DFT results

* porous low-k organosilicate glass (SiCOH) with two methyl groups per three Si atoms (simulated as Si<sub>27</sub>C<sub>18</sub>O<sub>45</sub>H<sub>54</sub>), reaction Si-O + HBr → Si-Br + H-O of one molecule with one Si-O bond, at a typical Si–O–Si linkage of 141°, breaking bond 1.62 Å, target Si bonded to 4 O, leaving O to 2 Si: rev-vdW-DF2 on r²SCAN+rVV10 geometries (remark: the same calculation in r2SCAN+rVV10 missed its lab check on reaction energies; the glass is a bond-switching model) ΔE<sub>rxn</sub> (vs. free molecule + empty glass, negative = favourable) 0.14 eV
* amorphous InZnO_x (In/Zn = 2/1), O atom (bonded to 3 In; 2.43 Å from the defect) at an O vacancy holding two H (charge 0; as two H on metals; the missing O was bonded to 2 In and 2 Zn; nearest metals In at 2.1 Å, Zn at 2.2 Å, Zn at 2.3 Å, In at 2.3 Å and Zn at 3.3 Å): LAK on r²SCAN geometries (remark: such values missed their lab check; a learned potential made the glass) ¹⁷O quadrupolar coupling constant C_Q 3.97 MHz
* TaF5 + AlCl2 → TaF4 + AlCl2F reaction with all species adsorbed on Al-terminated Al3Ta(110): optB88-vdW//rev-vdW-DF2 (remark: this method puts whole depositions too far uphill) reaction energy for separately adsorbed reactants and products -0.86 eV
* free pair of neutral zinc and mercury atoms, lowest electronic state obtained, classical binary collision, repulsive part of the potential only, energy in the centre-of-mass frame: scalar-relativistic PBE0 (remark: not checked against measurements) σ<sub>m</sub> at 100 eV 4.79 Å², σ<sub>m</sub> at 300 eV 3.07 Å², σ<sub>m</sub> at 1000 eV 1.71 Å², σ<sub>m</sub> at 3000 eV 0.956 Å²
* an N dangling bond (backed by two Si) with added F near the interface of Si3N4 on Si(001), 0.6 Å into the amorphous Si3N4 from interface 2: DFT (r2SCAN) (remark: one site in one model; the site was built around H, so may be tight; a lower structure may be missing; not checked against measurements) ΔE<sub>rxn</sub> for passivation (ref. molecular F<sub>2</sub>, E<sub>F</sub> at Si midgap, neg. = exothermic) 0.52 eV, energy change on passivation by HF, giving off 1/2 H<sub>2</sub>, with the Fermi level at the centre of the silicon band gap (negative if energy is released) 3.33 eV
* gas-phase dissociative electron attachment e⁻ + Fe(acac)2 → Fe(acac) + acac⁻, acac: acetylacetonato: B2GP-PLYP-D3(BJ)//ωB97X-D3(BJ) (remark: not checked against measurements; a ground state's spin is unsure) 0 K thermochemical threshold energy 2.14 eV
* α-quartz silica, carbon dopant on an oxygen site next to a germanium dopant on a silicon site, C1-symmetric defect with net charge -2: DFT (r2SCAN) interatomic distance d_C–Si from the defect C, averaged over 2 adjacent Si atoms 1.769 Å, net integrated spin magnetization 0 μ_B
* OH⁻-induced splitting of In(OH)<sub>2</sub>(H<sub>2</sub>O)-AsH<sub>2</sub> (InAs model cluster) at its In–As bond under aqueous conditions, explicit solvation by 3 extra waters, 1 molar etchant, hydrolytic mechanism: ωB97M-V/SMD//B3LYP-D4 (remark: this method missed its lab check; no saddle was found, so a constrained structure stands in for it; includes the metal's uptake of water; the metal may hold too few waters) Gibbs energy of the first transition state relative to the separated reactants (In-As breaks, 25 °C) 72.5 kJ/mol
* amorphous InGaO_x (In/Ga = 3/1), O atom (of a hydroxyl; neighbours In at 2.17 Å (which has 5 O), In at 2.32 Å (6 O), In at 2.37 Å (6 O); H at 0.978 Å; 0.98 Å from the defect) at interstitial H (charge -1; as a hydroxyl; nearest metals In at 2.6 Å, In at 2.7 Å, In at 2.8 Å, In at 2.9 Å and In at 3.1 Å): LAK on r²SCAN geometries (remark: such values missed their lab check; a learned potential made the glass; it may ionize in a larger cell; metals trap two of the electrons, and in HSE06 such forms are almost never as stable as charge +1) ¹⁷O quadrupolar coupling constant C_Q -5.20 MHz, EFG asymmetry parameter η 0.26
* Li<sub>3</sub>Au (Fm-3m), r2SCAN-relaxed structure: PBEsol + Boltzmann transport with a constant mean free path (remark: the same calculation in r2SCAN missed its lab check; the lattice has imaginary phonons at 295 K in one or more functionals; the mean Hall coefficient's sign depends on the scattering that is assumed) ordinary R<sub>H</sub> at 295 K (low-field limit, negative if electron-like) -0.276 ×10⁻¹⁰ m³/C
* gaseous Fe(C6H6), name: (benzene)iron: r²SCAN-D4//ωB97X-D3(BJ) (remark: not checked against measurements) vertical ionization energy 6.29 eV, vertical electron affinity (VEA) 0.55 eV
* titanium nitride (Fm-3m), vacancy-mediated migration of aluminum, substituting for N, as a complex with a vacant N site: DFT (r2SCAN) (remark: this method missed its lab check) Q at fixed vacancy concentration 2.07 eV